Calculated properties

Sc2HfGa9 (P4/mmm) / r²SCAN / elastic constant (C11) 152 GPa / elastic constant (C12) 58.9 GPa / elastic constant (C13) 58.1 GPa / elastic constant (C33) 152 GPa / elastic constant (C44) 28.5 GPa / elastic constant (C66) 28.7 GPa